First-principles data

Q: What does r²SCAN give for ScCu2Zn4 in I4/mmm?
A: The density of states at the Fermi level is 0.32 per eV per atom.